1. PdCo(11-20) slab (P-6m2), 5.3 Å thick film: DFT (PBEsol) magnetic moment 1.09 μB per atom